Relaxed structures from a DFT study of the recoil ejection of CH from the surface of 4H-SiC(000-1), with one H on each top C atom

They can include metastable forms, forms that only their symmetry keeps from distorting, and reference structures, such as a clean host or a free molecule. Many lattices were held, and may come from another functional. Learned potentials proposed many of the starting structures, and made any amorphous part.

A slab (48 C, 24 H and 48 Si atoms), relaxed in PBEsol with the first 36 atoms held:
120
Lattice="10.6518 0 0 -5.3259 9.2248 0 0 0 24.7" pbc="T T F"
H 0 0 2
H 5.326 0 2
H 2.663 1.537 2
H 7.989 1.537 2
H 0 3.075 2
H 5.326 3.075 2
H -2.663 4.612 2
H 2.663 4.612 2
H 0 6.15 2
H 5.326 6.15 2
H -2.663 7.687 2
H 2.663 7.687 2
Si 0 0 3.491
Si 5.326 0 3.491
Si 2.663 1.537 3.491
Si 7.989 1.537 3.491
Si 0 3.075 3.491
Si 5.326 3.075 3.491
Si -2.663 4.612 3.491
Si 2.663 4.612 3.491
Si 0 6.15 3.491
Si 5.326 6.15 3.491
Si -2.663 7.687 3.491
Si 2.663 7.687 3.491
C 3.551 0 4.114
C 8.877 0 4.114
C 0.888 1.537 4.114
C 6.213 1.537 4.114
C -1.775 3.075 4.114
C 3.551 3.075 4.114
C 0.888 4.612 4.114
C 6.213 4.612 4.114
C -1.775 6.15 4.114
C 3.551 6.15 4.114
C -4.438 7.687 4.114
C 0.888 7.687 4.114
Si 3.551 0 6.007
Si 8.876 0 6.007
Si 0.888 1.537 6.007
Si 6.214 1.537 6.007
Si -1.775 3.075 6.007
Si 3.551 3.075 6.007
Si 0.888 4.612 6.007
Si 6.214 4.612 6.007
Si -1.775 6.15 6.007
Si 3.551 6.15 6.007
Si -4.438 7.687 6.007
Si 0.888 7.687 6.007
C 0 0 6.639
C 5.326 0 6.639
C 2.663 1.537 6.639
C 7.989 1.537 6.639
C 0 3.075 6.639
C 5.326 3.075 6.639
C -2.663 4.612 6.639
C 2.663 4.612 6.639
C 0 6.15 6.639
C 5.326 6.15 6.639
C -2.663 7.687 6.639
C 2.663 7.687 6.639
Si 0 0 8.524
Si 5.326 0 8.524
Si 2.663 1.537 8.524
Si 7.989 1.537 8.524
Si 0 3.075 8.524
Si 5.326 3.075 8.524
Si -2.663 4.612 8.524
Si 2.663 4.612 8.524
Si 0 6.15 8.524
Si 5.326 6.15 8.524
Si -2.663 7.687 8.524
Si 2.663 7.687 8.524
C 1.775 0 9.151
C 7.101 0 9.151
C -0.888 1.537 9.151
C 4.438 1.537 9.151
C 1.775 3.075 9.151
C 7.101 3.075 9.151
C -0.888 4.612 9.151
C 4.438 4.612 9.151
C -3.551 6.15 9.151
C 1.775 6.15 9.151
C -0.888 7.687 9.151
C 4.438 7.687 9.151
Si 1.775 0 11.042
Si 7.101 0 11.042
Si -0.888 1.537 11.042
Si 4.438 1.537 11.042
Si 1.775 3.075 11.042
Si 7.101 3.075 11.042
Si -0.888 4.612 11.042
Si 4.438 4.612 11.042
Si -3.551 6.15 11.042
Si 1.775 6.15 11.042
Si -0.888 7.687 11.042
Si 4.438 7.687 11.042
C 0 0 11.64
C 5.326 0 11.64
C 2.663 1.538 11.64
C 7.989 1.537 11.64
C 0 3.075 11.64
C 5.326 3.075 11.64
C -2.663 4.612 11.64
C 2.663 4.612 11.64
C 0 6.15 11.64
C 5.326 6.15 11.64
C -2.663 7.687 11.64
C 2.663 7.687 11.64
H 0 0 12.749
H 5.326 0 12.75
H 2.663 1.538 12.75
H 7.989 1.538 12.75
H 0 3.075 12.749
H 5.325 3.075 12.75
H -2.663 4.612 12.75
H 2.663 4.613 12.749
H 0 6.15 12.749
H 5.326 6.15 12.749
H -2.663 7.687 12.75
H 2.663 7.687 12.749

A slab (48 C, 24 H and 48 Si atoms), relaxed in RPBE with the first 36 atoms held:
120
Lattice="10.6518 0 0 -5.3259 9.2248 0 0 0 24.7" pbc="T T F"
H 0 0 2
H 5.326 0 2
H 2.663 1.537 2
H 7.989 1.537 2
H 0 3.075 2
H 5.326 3.075 2
H -2.663 4.612 2
H 2.663 4.612 2
H 0 6.15 2
H 5.326 6.15 2
H -2.663 7.687 2
H 2.663 7.687 2
Si 0 0 3.491
Si 5.326 0 3.491
Si 2.663 1.537 3.491
Si 7.989 1.537 3.491
Si 0 3.075 3.491
Si 5.326 3.075 3.491
Si -2.663 4.612 3.491
Si 2.663 4.612 3.491
Si 0 6.15 3.491
Si 5.326 6.15 3.491
Si -2.663 7.687 3.491
Si 2.663 7.687 3.491
C 3.551 0 4.114
C 8.877 0 4.114
C 0.888 1.537 4.114
C 6.213 1.537 4.114
C -1.775 3.075 4.114
C 3.551 3.075 4.114
C 0.888 4.612 4.114
C 6.213 4.612 4.114
C -1.775 6.15 4.114
C 3.551 6.15 4.114
C -4.438 7.687 4.114
C 0.888 7.687 4.114
Si 3.551 0 6.026
Si 8.876 0 6.026
Si 0.888 1.537 6.026
Si 6.213 1.537 6.026
Si -1.775 3.075 6.026
Si 3.551 3.075 6.026
Si 0.888 4.612 6.026
Si 6.213 4.612 6.026
Si -1.775 6.15 6.026
Si 3.551 6.15 6.026
Si -4.438 7.687 6.026
Si 0.888 7.687 6.026
C 0 0 6.673
C 5.326 0 6.673
C 2.663 1.537 6.673
C 7.989 1.537 6.673
C 0 3.075 6.673
C 5.326 3.075 6.673
C -2.663 4.612 6.673
C 2.663 4.612 6.673
C 0 6.15 6.673
C 5.326 6.15 6.673
C -2.663 7.687 6.673
C 2.663 7.687 6.673
Si 0 0 8.576
Si 5.326 0 8.576
Si 2.663 1.537 8.576
Si 7.989 1.537 8.576
Si 0 3.075 8.576
Si 5.326 3.075 8.576
Si -2.663 4.612 8.576
Si 2.663 4.612 8.576
Si 0 6.15 8.576
Si 5.326 6.15 8.576
Si -2.663 7.687 8.576
Si 2.663 7.687 8.576
C 1.775 0 9.218
C 7.101 0 9.218
C -0.888 1.537 9.218
C 4.438 1.537 9.218
C 1.775 3.075 9.218
C 7.101 3.075 9.218
C -0.888 4.612 9.218
C 4.438 4.612 9.218
C -3.551 6.15 9.218
C 1.775 6.15 9.218
C -0.888 7.687 9.218
C 4.438 7.687 9.218
Si 1.775 0 11.126
Si 7.101 0 11.126
Si -0.888 1.537 11.126
Si 4.438 1.537 11.126
Si 1.775 3.075 11.126
Si 7.101 3.075 11.126
Si -0.888 4.612 11.126
Si 4.438 4.612 11.126
Si -3.551 6.15 11.126
Si 1.775 6.15 11.126
Si -0.888 7.687 11.126
Si 4.438 7.687 11.126
C 0 0 11.737
C 5.326 0 11.737
C 2.663 1.537 11.737
C 7.989 1.537 11.737
C 0 3.075 11.737
C 5.326 3.075 11.737
C -2.663 4.612 11.737
C 2.663 4.612 11.737
C 0 6.15 11.737
C 5.326 6.15 11.737
C -2.663 7.687 11.737
C 2.663 7.687 11.737
H 0 0 12.844
H 5.326 0 12.844
H 2.663 1.537 12.844
H 7.989 1.537 12.844
H 0 3.075 12.844
H 5.326 3.075 12.844
H -2.663 4.613 12.844
H 2.663 4.612 12.844
H 0 6.15 12.844
H 5.326 6.15 12.844
H -2.663 7.687 12.844
H 2.663 7.687 12.844
